With LDA, we obtain for the (11-20) AlZnAu2Mg surface (P3m1) (6.7 Å thick film) (remark: doubtful) a density of states N(E) averaged over approximately E_F ± 0.2 eV of 0.291 states/eV per atom.

Calculations on the (110) CsCl-type iron monosilicide surface (9.7 Å thick film) with HISS yield a density of states N(E) averaged over approximately E_F ± 0.2 eV of 0.177 states/eV per atom.

With PBEsol, we obtain for the (100) PdSc2Si2 surface (P4/mbm) (9.5 Å thick film) a density of states N(E) averaged over approximately E_F ± 0.2 eV of 0.675 states/eV per atom.

With HISS, we obtain for the (10-10) surface of Sc2Co3Si (P63/mmc) (4.3 Å film) a density of states N(E) averaged over approximately E_F ± 0.2 eV of 0.319 states/eV per atom and a maximum spin magnetic moment on a single atom of 1.894 μB.

Calculations on the (010) Ni2Pt surface (Cmcm) (11.0 Å thick film) with PBEsol yield a density of states N(E) averaged over approximately E_F ± 0.2 eV of 1.493 states/eV per atom and a maximum spin magnetic moment on a single atom of 0.795 μB.

With HSE06, we obtain for the (100) surface of TaNb6Mo2 (C2/m) (9.7 Å film) a density of states N(E) averaged over approximately E_F ± 0.2 eV of 0.714 states/eV per atom.

Calculations on SnAuMg2 (P4/mmm) with PBEsol (remark: doubtful) yield a density of states N(E) averaged over approximately E_F ± 0.2 eV of 0.312 states/eV per atom.

Calculations on the (110) surface of HfPdCu (P4/mmm) (9.5 Å film) with PBEsol yield a density of states N(E) averaged over approximately E_F ± 0.2 eV of 0.536 states/eV per atom.

Calculations on the (11-20) surface of VPdS2 (P-6m2) (7.7 Å film) with LDA yield a density of states N(E) averaged over approximately E_F ± 0.2 eV of 0.663 states/eV per atom.

Calculations on a film with its surfaces parallel to the (0001) planes of Ni2Fe7 (approximately 7 Å thick, {111} in cubic notation, with ruthenium replacing the outermost iron) with r2SCAN yield a density of states N(E) averaged over approximately E_F ± 0.2 eV of 0.685 states/eV per atom, a spin polarization near the Fermi level of -48.69 % and a maximum spin magnetic moment on a single atom of 3.046 μB.

Calculations on the (001) Rh4MgGe6 surface (I-42m) (4.5 Å thick film) with rev-vdW-DF2 (remark: doubtful) yield a density of states N(E) averaged over approximately E_F ± 0.2 eV of 0.768 states/eV per atom.

With WC, we obtain for a film with its surfaces parallel to the (110) planes of MoWNbTa (thickness ≈ 9 Å) a density of states N(E) averaged over approximately E_F ± 0.2 eV of 0.878 states/eV per atom.

With HSE06, we obtain for the (010) CuP4 surface (P21/c) (9.7 Å thick film) (remark: doubtful) a density of states N(E) averaged over approximately E_F ± 0.2 eV of 0.266 states/eV per atom.

Calculations on a film with its surfaces parallel to the (100) planes of SnInAu2 (thickness ≈ 8 Å, indexed as {11-20} in the underlying hexagonal cell, Sb substituted for the outermost In) with PBEsol yield a density of states N(E) averaged over approximately E_F ± 0.2 eV of 0.432 states/eV per atom.

Calculations on a film with its surfaces parallel to the (010) planes of silver(II) fluoride (t ≈ 11 Å, outermost F atoms replaced with Br) with r2SCAN (remark: doubtful) yield a density of states N(E) averaged over approximately E_F ± 0.2 eV of 0.550 states/eV per atom.

With r2SCAN, we obtain for the (100) GaZnTiZr surface (I-4m2) (4.1 Å thick film) a density of states N(E) averaged over approximately E_F ± 0.2 eV of 1.817 states/eV per atom.

With r2SCAN, we obtain for ZnRh5Mo4 (P4/mmm) a density of states N(E) averaged over approximately E_F ± 0.2 eV of 0.529 states/eV per atom.

With HSE12s, we obtain for the (10-10) AlIn2La6 surface (P-62m) (14.6 Å thick film) a density of states N(E) averaged over approximately E_F ± 0.2 eV of 1.221 states/eV per atom.

With TASK, we obtain for Zn2LaSrSi2 (P-3m1) a density of states N(E) averaged over approximately E_F ± 0.2 eV of 0.319 states/eV per atom.

Calculations on the (001) Al2Cu4Zr3 surface (C2/m) (14.1 Å thick film) with LDA yield a density of states N(E) averaged over approximately E_F ± 0.2 eV of 0.894 states/eV per atom.

With HSE06, we obtain for the (001) Sn4S5 surface (I4/m) (5.5 Å thick film) a density of states N(E) averaged over approximately E_F ± 0.2 eV of 0.309 states/eV per atom.

Calculations on a film with its surfaces parallel to the (110) planes of Al2Pd (t ≈ 15 Å, outermost Al atoms replaced with Cd) with optB86b-vdW (remark: doubtful) yield a density of states N(E) averaged over approximately E_F ± 0.2 eV of 0.424 states/eV per atom.

With vdW-DF3-opt1, we obtain for a film with its surfaces parallel to the (100) planes of In6Y (t ≈ 10 Å, outermost In atoms replaced with Sn) a density of states N(E) averaged over approximately E_F ± 0.2 eV of 0.527 states/eV per atom.

Calculations on the (110) GaInAuCa surface (Cmc21) (12.5 Å thick film) with MS1 yield a density of states N(E) averaged over approximately E_F ± 0.2 eV of 0.381 states/eV per atom.